Q: What does r2SCAN give for Al2Co8MoW (space group P3m1, #156) (remark: doubtful)?
A: The ΔHf is -0.06 eV atom⁻¹.

Q: What does r2SCAN give for GaIn2SbAs4 (space group I-42m, #121)?
A: The calculated band gap is 0.00 eV.